Simulation summary

Calculations on the Ru_Ir defect in iridium (Ir) (1 out of 27) with DFT-PBE yield a substitution energy of -0.3 eV. Calculations on the Zn_Al defect in AlC₄Nb₆Si (P6̄m2, no. 187) (1 out of 4) with MACE-MPA-0 (machine-learned potential) yield a substitution energy of 0.7 eV. With PET-MAD-S 1.6 (machine-learned potential), we obtain for Sn substituting for Sb in InAlSb2 (P-4m2) (1 in 16) a substitution energy of 1.0 eV. Calculations on the Au_Cu defect in MoIrCuAl₆ intermetallic (Cm, no. 8) (1 out of 4) with PET-MAD-S 1.6 (machine-learned potential) (remark: doubtful: it relaxed to a cell whose proportions differ from the given one's by over 8%) yield a substitution energy of -1.2 eV. Calculations on the Se_Cl defect in ClPZr (P3m1, no. 156) (doped at 1 in 9, biaxially strained by +2.4% in the (0001) plane) with optB88-vdW (remark: doubtful: it includes the strain energy of another functional's geometry) yield a substitution energy of 1.9 eV. Calculations on the Pb_Sc defect in scandium bismuth oxide ScBiO₃ (R3c, no. 161) (1 out of 6) with DFT-PBEsol yield a substitution energy of 7.5 eV. Calculations on the P_S defect (next to 3 Mo) in molybdenum vanadium sulfide MoVS₄ (P6̄m2, no. 187) (1 out of 16) with PBE+D3(BJ) yield a substitution energy of 1.8 eV. With DFT-PBE, we obtain for Te substituting for P in Al3PAs2 (Imm2) (1 in 5) (remark: doubtful: it includes the strain energy of another functional's geometry) a substitution energy of 1.6 eV. With DFT (r2SCAN), we obtain for the Ta_Sn defect in dicesium tin hexaiodide double perovskite (1 out of 4) a substitution energy of -0.8 eV. With MACE-MPA-0 (machine-learned potential), we obtain for the Bi_Sn defect in hafnium tin sulfide HfSn₃S₈ (R3̄m, no. 166) (1 out of 6) a substitution energy of 0.9 eV. With PBEsol+D3, we obtain for the Sn_In defect (site 1 of 2) in indium gallium nitride InGa₂N₃ (P3m1, no. 156) (1 out of 6) (remark: doubtful: it includes the strain energy of another functional's geometry) a substitution energy of 0.2 eV. Calculations on Ga substituting for Si in TiTaSi2 (P-6m2) (1 in 18) with DFT (r2SCAN) yield a substitution energy of 0.2 eV. With DFT-PBEsol, we obtain for Ti substituting for Hf in HfMoCN (P3m1) (1 in 9) a substitution energy of -0.2 eV. With DFT-PBE, we obtain for the Br_Se defect in CGeSeZn (R3m, no. 160) (1 out of 7) a substitution energy of 0.4 eV. Calculations on the Sb_Mg defect in magnesium zinc oxide MgZn₂O₃ (P2₁, no. 4) (1 out of 4) with DFT-PBE yield a substitution energy of 5.2 eV. With DFT (LDA), we obtain for Se substituting for C in Nb2WCN2 (P3m1) (1 in 4) (remark: doubtful: it includes the strain energy of another functional's geometry) a substitution energy of 3.9 eV. With DFT-PBE, we obtain for N substituting for C in hexagonal WC (P-6m2) (1 in 18) (remark: doubtful: it includes the strain energy of another functional's geometry) a substitution energy of -1.0 eV. Calculations on the S_Te defect (next to 6 Ge) in Ge₂Sc₂Te₅ (P3̄m1, no. 164) (1 out of 20) with rev-vdW-DF2 (remark: doubtful: the reference from which the result counts may be unsound) yield a substitution energy of -0.3 eV. With DFT-PBE, we obtain for the Si_As defect in CuAu-I ordered As₂GaIn (1 out of 16) (remark: doubtful: it includes the strain energy of another functional's geometry) a substitution energy of 1.3 eV. With DFT-PBE, we obtain for the Ga_Al defect (11-fold site) in δ-Al₃Ni₂ (1 out of 18) a substitution energy of 0.3 eV. Calculations on the P_Se defect in Al₂SSe (P6̄m2, no. 187) (1 out of 18) with DFT (LDA) (remark: doubtful: it includes the strain energy of another functional's geometry) yield a substitution energy of 1.8 eV. Calculations on the N_O defect in strontium calcium oxide SrCaO₂ (R3̄m, no. 166) (1 out of 14) with DFT-PBE (remark: doubtful: it includes the strain energy of another functional's geometry) yield a substitution energy of 5.4 eV. With DFT (r2SCAN), we obtain for the Cu_Li defect (site 1 of 2) in TiNb₃Li₄ intermetallic (R3̄m, no. 166) (doped at 1 in 16, biaxially strained by -1% in the (111) plane) a substitution energy of -1.1 eV. With DFT-PBEsol, we obtain for Sn substituting for Al in RuCuAl2 (P4/mmm) (1 in 16) a substitution energy of 1.3 eV. With SevenNet-0 (machine-learned potential), we obtain for the As_Ge defect (next to 1 Co, 6 Ge and 3 Ru) in ruthenium cobalt nickel germanide RuCoNiGe₆ (P3m1, no. 156) (1 out of 24) a substitution energy of -0.3 eV. Calculations on the Zn_Al defect (12-fold site) in yttrium titanium aluminum carbide Y₃Ti₃Al₂C₂ (Cmm2, no. 35) (1 out of 6) with PET-OMat-S (machine-learned potential) yield a substitution energy of 0.5 eV. Calculations on the C_N defect (site 3 of 4) in scandium indium nitride Sc₅InN₆ (Cmmm, no. 65) (1 out of 12) with DFT-PBE yield a substitution energy of 3.4 eV. Calculations on the Ba_Cs defect in vacancy-ordered double perovskite cesium chlorostannate (Fm3̄m, no. 225) (1 out of 8) with RPBE (remark: doubtful: it includes the strain energy of another functional's geometry) yield a substitution energy of -1.3 eV. With DFT-PBEsol, we obtain for the Zr_Nb defect in B1 columbium carbide (1 out of 16) a substitution energy of -0.5 eV. With r²SCAN+rVV10, we obtain for the C_N defect (site 1 of 2) in boron nitride (BN) (P6̄m2, no. 187) (1 out of 24) a substitution energy of 4.4 eV. With DFT (LDA), we obtain for the Zn_Bi defect (site 2 of 2) in magnesium bismuth titanium sulfide MgBi₂TiS₆ (R3, no. 146) (1 out of 6) (remark: doubtful: it includes the strain energy of another functional's geometry) a substitution energy of 0.6 eV. Calculations on the Mo_Ta defect in potassium tantalum niobium oxide K₂TaNbO₆ (P4/mmm, no. 123) (1 out of 4) with DFT-PBEsol yield a substitution energy of 3.4 eV.